Formula & Symmetry & Functional & Average volume per atom [Å3/atom] \\
\hline
Cu3AsSe4 & Pmn21 & r2SCAN & 21.3 \\